A neutral O vacancy (on the site with bonds of Zr 2.03, Hf 2.13, Zr 2.16 Å) in HfZrO4 (ordered ferroelectric, charge 0) was studied in HSE06 hybrid DFT (remark: this method missed its lab check), where its E$_{f}$ relative to half a free O$_{2}$ molecule equals 6.46 eV.
A Schottky defect in rock salt NaF was studied in RPA+ on HSE06's orbitals, where its E$_{f}$ (infinitely separated, fully charged defects) equals 3.05 eV.
Within CCSD(T) embedded in RPA+, a neutral O vacancy in ThO2 (fluorite-type, charge 0) (remark: this method missed its lab check) is found to have an E$_{f}$ relative to half a free O$_{2}$ molecule of 7.46 eV.
The point defect V$_{O}^{0}$ in bixbyite Y$_{2}$O$_{3}$ (neutral charge state) was studied in CCSD(T) embedded in RPA+ (remark: this method missed its lab check), where its E$_{f}$ relative to half a free O$_{2}$ molecule equals 7.26 eV.